HSE06 + Boltzmann transport with a constant relaxation time predicts that delafossite CoPdO2 (R-3m) (r2SCAN structure) (remark: the same calculation in r2SCAN missed its lab check on Hall coefficients for a constant mean free path; the mean Hall coefficient's sign depends on the scattering that is assumed; so anisotropic that a polycrystal's value can lie far from the mean; numerically unsure, as it hardly conducts in one direction) has a low-field ordinary Hall constant at 295 K for a field applied along the a direction (positive if hole-like) of -0.138 ×10⁻¹⁰ m³/C, a normal Hall coefficient at 295 K in a weak magnetic field parallel to c (negative for n-type conduction) of -2.70 ×10⁻¹⁰ m³/C and a low-field ordinary Hall constant at 295 K, averaged over field directions (positive if hole-like) of -0.993 ×10⁻¹⁰ m³/C.

r²SCAN gives Si at the Σ11 (113) symmetric tilt boundary about [1-10] in fcc Ir (substituting for Ir, 2.72 solute atoms per nm²) a shortest Si–Ir interatomic distance of 2.44 Å, a net Bader charge of the Si solute atom of 1.13 e and a grain boundary expansion relative to the clean boundary, measured along the boundary normal of -0.05 Å.

r²SCAN with HSE06 band edges predicts that Li on Ca's site in CaF2 (Fm-3m) (remark: the carriers may be the host's own; a charge may not be stable; the host's gap may be too narrow; the carriers probably lie mostly on the host's atoms; this method missed its lab check) has a charge-state transition level (1+/0) referenced to the VBM of 0.51 eV and a donor ionization energy (1+/0) of 8.94 eV.

ωB97M-V//ωB97X-D3(BJ) predicts that the gas-phase dissociation AlMe3(AsH3) → AlMe2(AsH3) + CH3 (remark: not checked against measurements) has a D_0 of 3.70 eV.

r²SCAN predicts that polar o-HfO2 with 6.25% of the cations replaced by Nd and 1.56% of the O sites left vacant as compensation ((111) film at -2% biaxial strain, one quasi-random Hf30Nd2O63 cell) (remark: not checked against measurements) has a mean static relative permittivity at constant strain of 21.6, an ε_⊥ (static, normal to the film plane, fixed strain) of 23.6, a mean electronic dielectric constant of 4.67, a static k value along the long a-axis at fixed strain of 19.0, a static dielectric constant along b at fixed strain of 22.6 and a static dielectric constant parallel to the polarization axis c at constant strain of 23.2.

ωB97X-D3(BJ) gives gaseous SiMeI (name: iodo(methyl)silicon) a Si–C interatomic distance of 1.888 Å, a Si–I interatomic distance of 2.459 Å and a C–Si–I angle of 98 °.

harmonic transition-state theory on RPBE//rev-vdW-DF2 gives the reaction Ti(CH3CH(CH3)O)4* → Ti(CH3CH(CH3)O)3* + CH3CH(CH3)O* on Si-terminated C54-TiSi2(111) a common logarithm of the rate constant of the back reaction in s⁻¹ per site, at 300 °C and unit coverages of -1.6 and a log10 of the reactive uptake coefficient per gas-surface collision at T = 300 °C of -22.8.

optB88-vdW//rev-vdW-DF2 gives the reaction cyclo[C(CF3)CHC(CF3)OSiHO]* → SiHOC(CF3)(CHC(CF3)(O))* on Cu(111) (remark: the same calculation in rev-vdW-DF2 missed its lab check) an energy barrier for the surface reaction from the adsorbed initial state of 1.06 eV.

RPBE//rev-vdW-DF2 predicts that *TiF2 → *TiF + *F on Al3Ti(110) (Al-terminated) (remark: this method puts whole depositions too far uphill) has a Δ_rE for separately adsorbed species of 0.44 eV.

a collision-limit estimate on PBE0-D3(BJ) gives the gas-phase reaction Co(acac)(C4H6) → Co(acac) + butadiene (C4H6: butadiene, acac: acetylacetonato) (remark: not checked against measurements; a ground state's spin is unsure) an upper-limit estimate of log10(k_∞ / s⁻¹) at T = 200 °C of -2.6, an upper-limit estimate of log10(k_∞ / s⁻¹) at T = 300 °C of 1.3 and an upper-limit estimate of log10(k_∞ / s⁻¹) at T = 400 °C of 3.9.

harmonic transition-state theory on optB88-vdW//rev-vdW-DF2 gives the reaction RuO(chd)* → Ru(chd)* + O* on Ru(0001) (chd: 1,3-cyclohexadiene) (remark: the same calculation in rev-vdW-DF2 missed its lab check on barriers; the barrier may be far too high, as the path may not begin at the reactant's lowest pose) a decadic logarithm of the forward rate coefficient in s⁻¹ at 200 °C of 8.8, a decadic logarithm of the forward rate coefficient in s⁻¹ at 300 °C of 9.6, a decadic logarithm of the forward rate coefficient in s⁻¹ at 400 °C of 10.3 and a common logarithm of the rate constant of the back reaction in s⁻¹ per site, at 300 °C and unit coverages of 6.7.

HSE06 gives a Hf atom (bonded to 6 O at 2.02 to 2.43 Å and 1 F at 2.09 Å; bonded to the added F; 0.7 Å into the amorphous HfO2 from the interface) at an O vacancy with added 2 F (charge 0; 0.8 Å into the amorphous In2O3 from the interface) in a stack of amorphous In2O3 capped with amorphous HfO2 (remark: one small model of the interface) an IAO partial charge on Hf in the ground state of 1.65 e.

scalar-relativistic Hartree-Fock gives the strontium–rhodium neutral-atom pair in isolation (lowest electronic state found, relative to the separate atoms) (remark: not checked against measurements) an interatomic potential energy U(r) at r = 2.2 Å of 1.512 eV.

r²SCAN+rVV10 gives the band of the bend of OH bonded to two Hf (the lower in wavenumber of 2 such; one mode per cell) at the reacting site before the step O-H* + SiMe3Cl → O-SiMe3* + HCl on hydroxyl-terminated monoclinic HfO2(-111) with 2.3 terminal and 2.3 bridged OH per nm² (1.3 nm² cell) (remark: such values missed their lab check in r2SCAN+rVV10) a harmonic frequency of 943 cm-1 and an ω_harm (D in place of H) of 686 cm-1.

r²SCAN+rVV10//rev-vdW-DF2 predicts that the reaction SiHN(CH3)2* → N(CH3)2* + SiH* on Si-terminated Mo3Si(110) (remark: the same calculation in rev-vdW-DF2 missed its lab check) has an energy barrier for the surface reaction from the adsorbed initial state of 0.50 eV.

PBEsol ΔSCF on r²SCAN+rVV10 geometries predicts that a Cl atom (bonded to Ga of the surface) of the adsorbed product of the step HfCl4 → HfCl3* + Cl* on clean GaAs(110) (coverage 0.74 per nm²) (remark: its lab check passed, but had no case like this; the product may have lower forms) has a BE(Cl 2p3/2) relative to E_vac of the surface prior to adsorption (single-line experimental calibration) of 202.89 eV.